{"formula": "GdVO3", "sg": "Pc", "xc": "r2SCAN+U", "volume [Å^3/atom]": 12.0}
{"formula": "ZnMnGa4S8", "sg": "C2", "xc": "r2SCAN shifted to the HSE06 gap", "long-wavelength index of refraction": 2.31, "optical dielectric constant": 5.32, "RI at 589 nm": 2.40, "optical birefringence (λ → ∞)": 0.006, "double refraction for 589 nm light": 0.007, "reciprocal dispersive power": 18}
{"formula": "TiNbAuZn", "sg": "Pmmm, orthorhombic", "xc": "r2SCAN meta-GGA", "volume [Å^3/atom]": 16.3}
{"formula": "La2NiAl", "sg": "R3m, rhombohedral", "xc": "r2SCAN meta-GGA", "bare conduction-electron plasma energy E_p [eV]": 3.28, "minimum principal-axis bare plasma energy ħω_p,min [eV]": 3.20, "lowest bulk plasmon energy [eV]": 12.15, "quasi-static Q_LSPR (−ε_1/ε_2) at 633 nm": 0.10, "total solar absorptance of an opaque surface [%]": 39, "VLT (10 nm film) [%]": 19}